When an O atom (bonded to 1 In and 2 Ga; 2.38 Å from the defect) at interstitial H (charge +1; as a hydroxyl; nearest metals Ga at 2.3 Å, Ga at 2.4 Å, In at 2.8 Å, Ga at 3.0 Å and Ga at 3.0 Å) in a-InGaO (In:Ga = 1:2) is calculated with LAK on r2SCAN geometries (remark: such values missed their lab check; a learned potential made the glass), the quadrupole coupling C_Q of ¹⁷O is 4.52 MHz.

When an O atom (bonded to 2 In and 2 Zn at 1.92 to 2.31 Å) in amorphous In-Ga-Zn-O (In:Ga:Zn = 5:1:6) (quenched sample no. 7, free of defects) is calculated with r2SCAN with semicore states (remark: such values missed their lab check; a learned potential made the glass), the quadrupole coupling C_Q of ¹⁷O is 2.70 MHz.

When an O atom (bonded to 4 In at 2.13 to 2.59 Å) in amorphous In-Ga-Zn-O (In:Ga:Zn = 3:1:1) (quenched sample no. 8, free of defects) is calculated with LAK on r2SCAN geometries (remark: such values missed their lab check; a learned potential made the glass), the quadrupole coupling C_Q of ¹⁷O is 3.98 MHz.

We ran LAK on r2SCAN geometries on an O atom (bonded to 2 Ga and 1 Zn; 3.62 Å from the defect) at an O vacancy (charge 0; the missing O was bonded to 4 Zn; nearest metals Zn at 1.8 Å, Zn at 1.8 Å, Zn at 1.9 Å, Zn at 3.0 Å and Ga at 3.3 Å) in a-GaZnO (Ga:Zn = 1:1) (remark: such values missed their lab check; a learned potential made the glass) and found that its quadrupole coupling C_Q of ¹⁷O is 5.40 MHz.